Q: What does DFT-PBEsol give for a (110) slab of cubic CsKS in F-43m, no. 216 (d_slab = 13.7 Å)?
A: The surface energy per unit area is 0.2 J/m².

Experimentally, NbC (Fm-3m) has a shear modulus of 188 GPa (B1, 300 K), a Young's modulus of 580 GPa, a C11 of 620 GPa (rock salt, single crystal), a C12 of 200 GPa (rock salt, single crystal) and a C44 of 150 GPa (rock salt, single crystal).
Task: estimate the DFT-PBE result for rock-salt NbC in Fm-3m.
Answer: density of states within about 0.4 eV of the Fermi energy 0.370 states/eV per atom, Hill-averaged shear modulus GH 193.0 GPa, VRH Young's modulus 477.1 GPa, elastic stiffness coefficient c11 622.9 GPa, elastic stiffness coefficient c12 140.3 GPa and elastic stiffness coefficient c44 166.1 GPa

Task: estimate the DFT-r2SCAN result for selenium-site bismuth (BiSe) in a sheet of WSSe (25% Bi-doped).
Answer: geometric thickness (center to center of the outermost atoms) 3.736 angstrom, average of the 3 shortest interatomic distances from the doping site 2.877 angstrom and change in the in-plane area per atom 0.435 %

Q: What does LAK give for rhombohedral LiBiHfTiO6 in R3, no. 146 (remark: doubtful: it includes the strain energy of another functional's geometry)?
A: The formation energy referenced to the R3 phases of LiBiTi2O6 and LiBiHf2O6 is 8.776 meV atom⁻¹.

Task: estimate the DFT-r2SCAN result for a (010) slab of monoclinic InGaAlP3 in Cm, no. 8 (d_slab = 5.9 Å).
Answer: average distance from each atom to its closest neighbor 2.366 angstrom, separation of the film's two opposite outermost atomic planes 4.485 angstrom and minimum distance between any two atoms 2.308 angstrom

Task: estimate the revPBE result for a (110) slab of zinc-blende tantalum carbide (d_slab = 6.8 Å).
Answer: valence band maximum below the vacuum level 4.1 eV

Q: What does DFT-PBEsol give for triclinic Sr5Sb3O12 in P-1, no. 2?
A: The density of states within about 0.4 eV of the Fermi energy is 0.100 states/eV per atom.

Task: estimate the DFT-PBE result for a (110) slab of L10 NiAu (d_slab = 10.4 Å).
Answer: density of states within about 0.2 eV of the Fermi energy 1.396 states/eV per atom, spin polarization P close to the Fermi level -67.28 % and maximum spin magnetic moment on a single atom 0.512 μ_B

Task: estimate the DFT-PBE result for trigonal Al6As2PSb3 in P31m, no. 157.
Answer: Hill-averaged shear modulus GH 33.13 GPa, VRH Young's modulus 83.43 GPa, maximum zone-centre vibrational frequency of the computational cell 389.1 cm^-1 and formation energy referenced to the P3m1 phases of Al2AsSb and Al2PSb -1.119 meV atom⁻¹

Task: estimate the PBEsol+D3(BJ) result for a freestanding sheet of orthorhombic BiSbS2I2 in Pmc21, no. 26 (layer count 1).
Answer: valence band maximum below the vacuum level 6.0 eV

Task: estimate the DFT-r2SCAN result for a (100) slab of monoclinic Ta5MoC6 in C2/m, no. 12 (d_slab = 14.1 Å).
Answer: density of states within about 0.2 eV of the Fermi energy 0.306 states/eV per atom

Q: What does DFT-PBE give for orthorhombic RuFe2 in Fmmm, no. 69?
A: The magnetization M is 1.9 μB per atom.